MS1 gives Pd9AuSn2 (P4/mmm) an electronic density of states near the Fermi level (within about 0.4 eV) of 0.809 states/eV per atom. DFT-PBEsol gives neutral carbon in an interstitial position (C_i) in BaGe3 (I4/mmm) (32-atom host supercell) a max. displacement of host atoms of 0.170 angstrom. r2SCAN+SOC gives Al substituting for Ge in Hf5Ge3 (P63/mcm) (1 in 12) an electronic density of states near the Fermi level (within about 0.4 eV) of 0.471 states/eV per atom. HISS predicts that a free-standing 2D crystal of GeAsSe (C2/m) (5-layer slab) has a VBM depth below vacuum of 5.47 eV.